Calculated properties

K2AgOI in P4/mmm
functional: r²SCAN
me*: 0.33 m_e

MgNi2O3 in C2/m
functional: GGA-PBEsol
remark: doubtful
me*: 1.47 m_e

Ti2HgCl4 in C2/m
functional: r²SCAN
remark: doubtful
me*: 1.51 m_e

KAgPo in P4/nmm
functional: HSE
me*: 0.10 m_e

Ag2CuPSe4 in I-4
functional: r²SCAN
me*: 0.10 m_e

Al5P4Sb in I-4
functional: MGGAC
remark: doubtful
me*: 0.33 m_e

Ga2AlPAs2 in I-4m2
functional: r²SCAN+D3(BJ)
remark: doubtful
me*: 0.33 m_e

MgBe7S5Se3 in P3m1
functional: GAM
me*: 0.52 m_e

LiAgSc2Se3Te in P1
functional: N12
me*: 1.26 m_e

In3GaAl2P6 in P3m1
functional: r²SCAN
me*: 0.16 m_e

ordered Ga0.2Al0.8P in I-4
functional: AM05
remark: doubtful
me*: 0.33 m_e

ZnAl4P4S in R3m
functional: vdW-DF2
remark: doubtful
me*: 0.39 m_e

Na2LiO3 in Cm
functional: GGA-PBEsol
me*: 0.68 m_e

Na2InGaSe4 in I-42m
functional: TM
me*: 0.18 m_e

RbBrF2 in R-3m
functional: HISS
me*: 0.89 m_e

K3HCl2 in P-3m1
functional: LDA
me*: 0.46 m_e

RbMgAuSe2 in P2/c
functional: GGA-PBEsol
remark: doubtful: it relaxed to a cell whose proportions differ from the given one's by over 8%
me*: 0.32 m_e

TlClBr2 in P1
functional: rVV10
me*: 0.31 m_e

cubic perovskite CsHgF3 in Pm-3m, -1.2% biaxial strain in the (111) plane
functional: GGA-PBEsol
me*: 0.32 m_e

ordered Ga0.5Al0.5As0.5Sb0.5 in P3m1
functional: HSE
me*: 0.08 m_e

InGa2Al2N5 in Imm2
functional: GGA-PBEsol
me*: 0.20 m_e

ordered In0.4Al0.6Sb in I-4m2
functional: GGA-PBEsol
me*: 0.05 m_e

CaHfN2 in I41/amd
functional: r²SCAN
me*: 0.18 m_e

Ca2YAgSe4 in P2/m
functional: GGA-PBEsol
me*: 0.41 m_e